Calculated properties

With r²SCAN+U, with HSE06's ε∞, we obtain for VMnAgO4 in Pnma, #62 a static dielectric constant of 15.4.

With HSE06 hybrid DFT, we obtain for antiperovskite K3OI a calculated least direct gap of 2.30 eV.

With r2SCAN meta-GGA, we obtain for SnRhCuS4 in P4122, #91 a density of 5.26 g/cm³, an energy above competing phases of -81 meV/atom and a cohesive energy of 4.09 eV/atom.

Calculations on ZnMgO2 in Pna21, #33 with HSE06 hybrid DFT yield a calculated band gap of 3.87 eV. Experiment gives Mg0.5Zn0.5O (alloy) a band gap of 4.5 eV (film, metastable solid solution).

With r2SCAN meta-GGA, we obtain for the (10-13) surface of TaCr2 in P63/mmc (no spin) a surface energy of 3.51 J/m².

Calculations on CuLaSe2 in P21/c, #14 with an optimally tuned hybrid (PBE-based) yield a tuned share of exact exchange at short range of 31.8 % and a spread of the Wannier function that it's tuned on of 2.83 Å².

Calculations on TiCu3O4 in P2/m, #10 with r²SCAN+U, with HSE06's ε∞ yield a highest vibration at Γ, with the longitudinal shift of 780 cm⁻¹ and a largest principal refractive index of 2.56.

With AMSET (on r²SCAN's bands), we obtain for Bi2Na4O5 in P-1, #2 a mobility of electrons in the photodiode of 7.4 cm²/(V s) and a mobility of holes in the photodiode of 6.5 cm²/(V s).

Calculations on In5Au3Pr2 in Cmc21, #36 with r2SCAN meta-GGA yield a shear modulus of 35 GPa and a Young's modulus of 92 GPa.

With r²SCAN0, we obtain for BiAlB2O6 in R-3, #148 a calculated band gap of 6.72 eV.

With TASK, we obtain for Zn2MgP2 in P-3m1, #164 a calculated excess of the least direct gap over the band gap in TASK of 0.59 eV.

Calculations on AlS in P63/mmc, #194 (temperature: 600, bands: hse06, doping: 19) with r²SCAN's bands fitted to HSE06's (with spin-orbit coupling) yield a band gap of the bands used, in HSE06 with spin-orbit coupling, negative for an overlap of 2.10 eV.

With r2SCAN meta-GGA, we obtain for PtPd8Nb2 in C2/m, #12 a magnetic moment of 0.00 μB per atom.

Calculations on T′-Ni3La4O8 with Boltzmann equation in r²SCAN+U yield a share of the lattice thermal conductivity that is tunnelling between modes at 300 K by the Boltzmann equation in r2SCAN+U of 9.07 % and a mean width of the phonons, as a share of their frequency, at 300 K by the Boltzmann equation in r2SCAN+U of 2.93 %.

Calculations on Ti4CO in I-4m2, #119 with anisotropic Eliashberg theory in r²SCAN yield a superconducting temperature by anisotropic Eliashberg theory in r2SCAN of 1.7 K.

With r2SCAN meta-GGA, we obtain for In3Sc7 in Cmmm, #65 a density of 4.73 g/cm³, an energy above competing phases of 63 meV/atom, a cohesive energy of 3.91 eV/atom and a states at Fermi level of 0.63 per eV per atom.